gaseous In(OAc) | ωB97M-V//PBE0-D3(BJ) | ground-spin-state multiplicity: 1
amorphous InGaZnO4 of low density (5.53 g/cm³), O atom (bonded to 1 In and 3 Zn; 3.60 Å from the defect) at an O vacancy (charge 0; the missing O was bonded to 1 In, 1 Ga and 2 Zn; nearest metals In at 1.9 Å, Zn at 2.0 Å, Zn at 2.2 Å, Ga at 2.3 Å and Zn at 3.6 Å) | HSE06 on r2SCAN geometries (remark: such values missed their lab check; a learned potential made the glass) | ¹⁷O C_Q: 3.38 MHz
dried amorphous SiO2, with strained, exposed Si and 1.4 free OH per nm², surface O atom (bonded to 3 Si; 3.7 Å below the adsorbate-free surface's top heavy atom) beside reacted SiHCl3 (split into Cl3Si (on O) and H (on Si)), coverage 0.69 per nm² | r2SCAN ΔSCF on r2SCAN+rVV10 geometries (remark: its lab check passed, but had no case like this; one small patch, and a learned potential made the glass; the surface is metastable, as it has a lower form; other products may be lower) | O 1s BE (vs. E_vac of the adsorbate-free surface, one-point calibration to experiment): 539.05 eV | XPS chemical shift of O 1s from the substrate component: 0.88 eV | ΔBE_initial(O 1s) vs. substrate peak: 1.38 eV | core-hole screening contribution to the O 1s BE shift relative to the substrate signal: -0.50 eV
the gas-phase dissociative ionization e⁻ + IrCl2Br2 → IrCl2Br + Br⁺ + 2 e⁻ | CCSD(T)//ωB97X-D3(BJ) (remark: not checked against measurements; a ground state's spin is unsure) | 0 K thermochemical limit for the reaction: 13.35 eV
AuCu3-type In3Y, crystal structure from r2SCAN | PBEsol + Boltzmann transport with a constant mean free path (remark: the same calculation in r2SCAN missed its lab check) | apparent carrier concentration from the magnitude of the mean Hall coefficient at 295 K: 29.9 ×10²² cm⁻³ | μH(295 K) per nm of mean free path: 0.186 cm²/(V s)
amorphous In-Zn-O with In:Zn = 1:5, O atom (neighbours Zn at 1.95 Å (which has 4 O), Zn at 2.04 Å (5 O), In at 2.15 Å (5 O), In at 2.24 Å (4 O); 2.93 Å from the defect) at an O vacancy holding one H (charge -1; as H on metal; the missing O was bonded to 3 In; nearest metals In at 2.1 Å, In at 2.1 Å, In at 2.3 Å, In at 3.5 Å and Zn at 3.5 Å) | r2SCAN meta-GGA (remark: such values missed their lab check; a learned potential made the glass; it may ionize in a larger cell; metals trap two of the electrons, and in HSE06 such forms are almost never as stable as charge +1; the sign means little, as η is near 1) | ¹⁷O C_Q: 1.58 MHz | asymmetry parameter η of the electric field gradient tensor: 0.85
SiMe3(NHSiMe3) adsorbed on Mo(110), with half a layer of O in threefold hollows (2×1), coverage 0.89 × 10¹⁴ cm⁻², molecular state | r2SCAN+rVV10 | slab deformation energy: 0.01 eV | E_def(adsorbate): 0.06 eV | adsorbate-slab interaction energy, excluding deformation energies: -0.98 eV | ΔEc,nl on adsorption (nonlocal dispersion term): -0.68 eV
Ni adatom on a free-standing 1H-MoS2 monolayer with a nearest-neighbour S divacancy in the top layer | r2SCAN+rVV10 (remark: this method missed its lab check; the top is a crossing of two electronic states) | transition-state energy for penetration relative to the free atom: -1.24 eV | transition-state energy for passing through the sheet, relative to bulk Ni: 3.61 eV | energy difference between the penetration transition state and an adatom on the pristine sheet, positive if the transition state is higher: 2.04 eV
Al3N4Y (Cm), carbon interstitial, chemically ordered alloy | r2SCAN with HSE06 band edges (remark: a lower state may be missing) | ZPL (e⁻ capture at q = +2): 1.88 eV | reorganisation energy λ for electron capture by a centre of charge +2: 1.52 eV
monoclinic hafnia (P2_1/c), carbon interstitial, charge +4, C1 symmetry, local vibrational mode: the 4th highest of 4, mostly of atoms other than the defect's C | r2SCAN meta-GGA (remark: its lab check passed, but had no case like this; the structure may be metastable in r2SCAN) | harmonic isotope shift ν(¹³C) − ν(¹²C) for substitution of the defect C atom: -1.5 cm-1
Si (silicon) (Fd-3m), Ni dopant on the Si lattice site at the Shockley partial with 90° between its line and Burgers vector, Burgers vector 1/6⟨112⟩, line along ⟨110⟩, glide plane (111), core structure: glide set, with the double-period reconstruction, one defect per 15.4 Å of line | HSE06 on r2SCAN geometries (remark: the same calculation in r2SCAN missed its lab check) | binding energy to the dislocation (positive = attractive) for a mid-gap Fermi level, charge state 0 at the core and -1 in the bulk: 1.30 eV | Eb to the dislocation (q = 0, Eb > 0 attractive): 1.30 eV | Eb to the dislocation (q = -1, Eb > 0 attractive): 1.21 eV
gas-phase ion-pair formation e⁻ + WCl5(SMe) → WCl4(SMe)⁺ + Cl⁻ + e⁻ | r2SCAN-D4//ωB97X-D3(BJ) (remark: not checked against measurements) | 0 K thermochemical limit for the reaction: 6.55 eV
Rh on Ti's site in amorphous TiN, mean over sites | PBEsol on r2SCAN geometries (remark: not checked against measurements; a learned potential made the glass; sites were chosen for an easy hop of the host's atom) | solute–vacancy binding energy for an adjacent Ti vacancy (positive = attraction): -0.28 eV | jump barrier into an adjacent titanium vacancy: 0.61 eV | difference in vacancy-mediated diffusion activation energy from Ti self-diffusion, taken as barrier difference less vacancy binding energy: -0.65 eV
GaN, layered hexagonal, buckling suppressed by constraint, In dopant on 33.3% of cation sites, epitaxially strained to the (0001) plane of the wurtzite phase at +1% biaxial strain, single Ga32In16N48 SQS | DFT-LDA (remark: not checked against measurements) | total energy relative to the wurtzite-structure film: 475.3 meV per formula unit
the aqueous equilibrium [Ni(H2O)6]²⁺ + C6H4O2²⁻ ⇌ [Ni(C6H4O2)(H2O)4] + 2 H2O, ligand, in any protonation state: catecholate | r2SCAN-D4/SMD//B3LYP-D4 with no outer waters (remark: the same calculation in ωB97M-V/SMD missed its lab check; the method's mean absolute error on like measurements is 8.8 log units; a structure keeps a stray imaginary mode) | log10 K_assoc at T = 25 °C: 26.1
a-In–Ga–Zn–O with cation ratio In:Ga:Zn = 1:3:2, Zn atom (bonded to 5 O; 3.61 Å from the defect) at an O vacancy holding two H (charge 0; as two H on metals; the missing O was bonded to 2 In, 1 Ga and 1 Zn; nearest metals In at 1.6 Å, Ga at 1.8 Å, Zn at 2.7 Å, In at 3.3 Å and Ga at 3.8 Å) | HSE06 on r2SCAN geometries (remark: such values missed their lab check; a learned potential made the glass; the structure isn't a minimum in HSE06; includes a lasting rearrangement of the glass) | C_Q (e²qQ/h) of ⁶⁷Zn: 10.2 MHz
clean α-Al2O3(0001) slab, surface Al atom (bonded to 5 O; 1.5 Å below the adsorbate-free surface's top heavy atom) beside reacted SiHMe3 (split into C2H7Si (on Al and O) and CH3 (on Al)), at a coverage of 0.73/nm² | r2SCAN ΔSCF on r2SCAN+rVV10 geometries (remark: its lab check passed, but had no case like this; its calibration, in a metal, may not carry over; other products may be lower) | Al 2p3/2 BE (vs. E_vac of the adsorbate-free surface, one-point calibration to experiment): 78.97 eV
Cu (copper) (Fm-3m), (3 -1 1) face, miscut from (100), without reconstruction | LDA on rescaled PBEsol geometries (remark: not checked against measurements) | work function: 4.79 eV
single Sc atom on unsupported monolayer hexagonal BN with a six-atom ring hole passivated by 6 H, one per rim atom | rev-vdW-DF2 on r2SCAN+rVV10 geometries (remark: not checked against measurements) | penetration barrier through the sheet from the landing site: 0.51 eV
beta-silicon nitride (P6_3/m), hydrogen interstitial complexed with a silicon monovacancy, charge -3, Cs symmetry, local vibrational mode: the 2nd highest of 2 found about its light atoms, a bend or wag of H across its bond to N | r2SCAN meta-GGA | harmonic wavenumber shift Δν for ¹⁵N-for-¹⁴N substitution at one nitrogen atom 1.03 Å from the defect's hydrogen: -13.1 cm-1
gaseous InCl(OH2), name: aquachloroindium | ωB97M-V//ωB97X-D3(BJ) | cation relaxation energy (E_relaxed − E_neutral geometry): -0.58 eV | energy change of the anion on relaxation from the neutral geometry (anion consists of weakly bound fragments): -0.34 eV
decomposition of surface-bound HCO to surface-bound CH and O on Rh(111) with 4.0 coadsorbed CHC per nm², A = 1.01 nm² | r2SCAN+rVV10//rev-vdW-DF2 (remark: the same calculation in rev-vdW-DF2 missed its lab check on clean surfaces' barriers; the surface itself rearranges; the layer rearranges into a lower form than its reference; counts from the reactant's rearranged layer; the slab's lower magnetic state isn't used) | Ea from the adsorbed reactant: 1.66 eV
hydroxylated m-ZrO2(-111) with 4.5 bridging OH/nm², reaction MoO2Br2 → MoO2Br* + Br*, supercell area of 1.33 nm² | HSE06-D3(BJ)//r2SCAN+rVV10 (remark: not checked against measurements) | adsorbed-product state energy with respect to the isolated reactants: -2.90 eV
H-covered Si(001)-2×1 with unrebonded SB steps, reaction H* + H* → H2(g) (recombinative desorption) at two neighbouring atoms of a step's edge (Ge-H and Ge-H), surface supercell of 4.73 nm² | rev-vdW-DF2//r2SCAN+rVV10 (remark: r2SCAN+rVV10 missed its lab check on barriers; a spin crossing wasn't calculated; a state with two lone dangling bonds may have a lower, spin-polarized form) | E_act: 1.58 eV | barrier for the back reaction of the adsorbed products: 0.05 eV